First-principles data

P-4m2 InAlP₂ doped with 6.8×10^20 cm^-3 C on P sites (3.12% substitution), ordered alloy supercell, periodic charge-neutral doping, pristine r2SCAN lattice constants, SOC not included; TASK on r²SCAN geometries (remark: not checked against measurements); conduction band edge shift ΔE_c on doping (lowest split level) 0.020 eV; spectral weight of the lowest sublevel of the split CBM 50 %; E(2nd-lowest split CBM level, doped) − E_CBM(undoped) 0.065 eV; spectral weight of the second-lowest sublevel of the split CBM 46 %
2H-stacked WS₂ (P63/mmc) in which fluorine substitutes for 2.08% of the sulfur atoms (impurity density 7.7×10²⁰ cm⁻³), bulk layered crystal, periodic neutral dopants, undoped r2SCAN+rVV10 lattice, site symmetry m, no SOC; LAK on r²SCAN+rVV10 geometries (remark: not checked against measurements; another form is close in energy, and other methods may prefer it); shift of the lowest majority-spin component of the split CBM relative to the undoped CBM -0.075 eV; majority-spin spectral weight of the lowest CBM sublevel 26 %; energy change from undoped to doped crystal for the second-lowest majority-spin sublevel of the conduction band minimum 0.007 eV; spectral weight of the second-lowest CBM-derived level (majority spin) 54 %; majority-spin ΔE_CB of the third-lowest split conduction band edge level on doping 0.161 eV; majority-spin spectral weight of the third-lowest level of the split bottom of the conduction band 14 %